Computed values

Au (space group Fm-3m), in tension along [111], other stresses relaxed by r²SCAN (remark: not checked against measurements; approximate; only a few wavevectors were tested) → ideal strength (true stress, limited by elastic instability) 3.51 GPa, tensile engineering strain at first instability 5.0 %
AlN (space group P6₃mc), wurtzite phase, under pure shear stress on the (101̄0) plane in the [0001] direction by r²SCAN (remark: not checked against measurements; approximate; only a few wavevectors were tested) → ideal strength (true stress, limited by elastic instability) 29.3 GPa, critical engineering shear strain γ_c for the first lattice instability 27.3 %
TiN (space group Fm3̄m), pure shear stress on the (111) plane in the [1̄1̄2] direction by r²SCAN (remark: not checked against measurements; approximate; only a few wavevectors were tested) → ideal strength (true stress, limited by phonon instability) 26.4 GPa, critical engineering shear strain γ_c for the first lattice instability 15.5 %
MgO (space group Fm3̄m), tensile axis ∥ [111], all other σ_ij = 0 by r²SCAN (remark: not checked against measurements; approximate; only a few wavevectors were tested) → ideal strength (true stress, limited by elastic instability) 52.2 GPa, tensile engineering strain at first instability 16.7 %
SiC (space group P6₃mc), 4H polytype, [0001] uniaxial compression, all other stress components zero by r²SCAN (remark: not checked against measurements; approximate; only a few wavevectors were tested) → ideal strength (true stress, limited by elastic instability) 98.3 GPa, nominal compressive strain at the onset of instability 22.4 %
CaF2 (space group Fm-3m), fluorite-type structure, in shear on (111) along [11-2], other stresses relaxed by r²SCAN (remark: not checked against measurements; approximate; only a few wavevectors were tested) → ideal strength (true stress, limited by phonon instability) 7.79 GPa, critical engineering shear strain γ_c for the first lattice instability 16.3 %
Al (space group Fm3̄m), uniaxial strain ⊥ (111), zero transverse strain by r²SCAN (remark: not checked against measurements; approximate; only a few wavevectors were tested) → ideal strength (true stress, limited by phonon instability) 12.4 GPa, tensile engineering strain at first instability 17.5 %
MoSi₂ (space group I4/mmm), C11b, uniaxial tension along [001] superimposed on a constant 8 GPa hydrostatic pressure, remaining stresses relaxed, stress and strain zeroed at the hydrostatic state by r²SCAN (remark: not checked against measurements; approximate; only a few wavevectors were tested) → ideal strength (true stress, limited by phonon instability) 36.6 GPa, tensile engineering strain at first instability 10.1 %
SiO2 (space group P3121), α-quartz structure, in biaxial tension in (11-20), equal strains in the plane, free along its normal by r²SCAN (remark: not checked against measurements; approximate; only a few wavevectors were tested) → ideal strength (true stress, limited by elastic instability) 41.2 GPa, biaxial engineering strain at first instability 24.2 %
Ru (space group P63/mmc), in compression along [2-1-10], other stresses relaxed by r²SCAN (remark: not checked against measurements; approximate; only a few wavevectors were tested) → ideal strength (true stress, limited by phonon instability) 106.1 GPa, nominal compressive strain at the onset of instability 13.0 %
GaAs (space group F-43m), in uniaxial strain normal to (111), lateral lattice held by r²SCAN (remark: not checked against measurements; approximate; only a few wavevectors were tested) → ideal strength (true stress, limited by elastic instability) 12.7 GPa, tensile engineering strain at first instability 14.3 %
Rh (space group Fm3̄m), pure shear stress on the (110) plane in the [001] direction by r²SCAN (remark: not checked against measurements; run without spin, though a magnetic state lies lower at the highest stress; approximate; only a few wavevectors were tested) → ideal strength (true stress, limited by phonon instability) 23.6 GPa, critical engineering shear strain γ_c for the first lattice instability 13.6 %
Ga₂O₃ (space group C2/m), β-Ga2O3-type structure, b < c < a, β = 104°, equibiaxial tensile strain in the (010) plane, relaxed along the plane normal by r²SCAN (remark: not checked against measurements; approximate; only a few wavevectors were tested) → ideal strength (true stress, limited by elastic instability) 20.2 GPa, biaxial engineering strain at first instability 6.8 %
Al2O3 (space group R-3c), corundum-type structure, in tension along [2-1-10], other stresses relaxed by r²SCAN (remark: not checked against measurements; approximate; only a few wavevectors were tested) → ideal strength (true stress, limited by phonon instability) 40.0 GPa, tensile engineering strain at first instability 13.0 %
CoSi₂ (space group Fm3̄m), fluorite lattice, pulled along [111], free to deform laterally and in shear by r²SCAN (remark: not checked against measurements; approximate; only a few wavevectors were tested) → ideal strength (true stress, limited by phonon instability) 33.3 GPa, tensile engineering strain at first instability 23.5 %
TaLiO₃ (space group R3c), LiNbO₃ prototype, [0001] compression, all other stresses zero by r²SCAN (remark: not checked against measurements; approximate; only a few wavevectors were tested) → ideal strength (true stress, limited by elastic instability) 31.3 GPa, nominal compressive strain at the onset of instability 13.2 %
AlRu (space group Pm3̄m), pure shear stress on the (001) plane in the [100] direction by r²SCAN (remark: not checked against measurements; approximate; only a few wavevectors were tested) → ideal strength (true stress, limited by phonon instability) 18.7 GPa, critical engineering shear strain γ_c for the first lattice instability 16.2 %
TiSi₂ (space group Fddd), structure type C54, axis convention c > a > b, tensile axis [001], other σ_ij = 0 by r²SCAN (remark: not checked against measurements; approximate; only a few wavevectors were tested) → ideal strength (true stress, limited by elastic instability) 23.2 GPa, tensile engineering strain at first instability 8.4 %
TaN (space group P6̄m2), WC prototype, tensile loading in the [0001] direction at a fixed negative pressure of magnitude 2 GPa, other stresses relaxed, stress and strain referenced to the hydrostatic state by r²SCAN (remark: not checked against measurements; approximate; only a few wavevectors were tested) → ideal strength (true stress, limited by phonon instability) 86.0 GPa, tensile engineering strain at first instability 15.0 %